First-principles data

At the GGA-PBEsol level, LiNaNb2O6 [R3] shows an energy of mixing from LiNbO3 and NaNbO3 in the R3c structure of 16.64 meV/atom.